Computed values

lanthanum monobismuthide (No. 225) by r2SCAN+rVV10 => atomic volume 37 Å³/atom